Simulation summary

4H-SiC (space group P63mc), Cd on Si's site, 4H polytype, hexagonal (h) Si site, charge -2, no free-carrier scattering, averaged over directions; HSE06 (partly with r2SCAN force constants) + T-matrix and Boltzmann transport (remark: the same calculation in r2SCAN missed its lab check on dopants that give free carriers; the defect's scattering is probably a little low; from a small supercell, whose images affect the defect strongly); κ$_{lat}$(300 K) at a defect concentration of 1×10¹⁷ cm⁻³: 464 W/(m·K); κ$_{ph}$ (T = 300 K, n$_{def}$ = 1 × 10¹⁸ cm⁻³): 426 W/(m·K); k$_L$ (300 K, defect conc. 1e19 cm⁻³): 329 W/(m·K); lattice thermal conductivity κ$_L$ (300 K, 1e20 defects/cm³): 168 W/(m·K)